According to r²SCAN+rVV10, hexagonal Hf12HgTl2Pb4B6Bi3 (P-6m2) has a ΔHf of -0.50 eV per atom. At the HSE06 hybrid DFT level, monoclinic Tl2SiO5 (C2/c) shows a calculated E_gap of 1.65 eV. According to DFT (PBEsol), NaY3CuAu3Si4 (P63/mmc) has a B0 of 87 GPa. At the HSE06 hybrid DFT level, orthorhombic Li3FeN2 (lithium iron nitride) (Ibam) shows a calculated E_gap of 3.12 eV. At the HSE06 hybrid DFT level, rhombohedral Y3InO5S (R3m) shows a net spin moment of 0.00 μ_B/atom. At the HSE06 hybrid DFT level, rhombohedral KDyO2 (R-3m) (remark: 4f levels left out) shows a calculated direct gap Eg^dir of 5.60 eV. According to r²SCAN+rVV10, MgBe2P2 (P-3m1) has an atomic volume of 14.2 Å^3/atom. According to r2SCAN meta-GGA, tetragonal Mn2Si (P4/nmm) has a B0 of 146 GPa. At the r²SCAN+rVV10 level, CuIn2PSe2 (I-4m2) shows a net spin moment of 0.00 μ_B/atom. According to r²SCAN+rVV10, cubic K2MoO4 (potassium molybdate(VI)) (Fd-3m) has a ΔHf of -2.27 eV per atom. As measured, K2MoO4 (C2/m) has a formation enthalpy of -1498.7 kJ/mol (298 K). At the r2SCAN meta-GGA level, interstitial He in Ti2Pt3AuAl14 (Amm2) shows a M_tot(host cell + one He atom) − M_tot(host cell) of 0.00 μB. According to r2SCAN meta-GGA, the (11-20) facet of hexagonal BePo (beryllium polonide) (P63mc) has a valence band maximum below the vacuum level of 4.96 eV. According to r2SCAN meta-GGA, a rhombohedral Ga2TeSe(0001) slab (R3m) has an E_surf of 0.04 J/m². According to r2SCAN meta-GGA, Pb on Bi's site in Bi2MgO4 (P42/mbc) has a RT width of the acceptor PL band of 0.55 eV. At the r²SCAN+U+rVV10 level, LiNiPO4 (Cmcm) shows a ΔHf of -2.25 eV per atom. According to r2SCAN meta-GGA, a tetragonal TaNi7P2(116) slab (I4/mmm) (nonmagnetic calculation) has an E_surf of 1.65 J/m².